Q: What does r2SCAN meta-GGA give for Bi3 Li12 O16 Ta1 (space group R3m)?
A: The mixing enthalpy with respect to I-43m Li3BiO4 and I-43m Li3TaO4 is -0.122 meV per atom.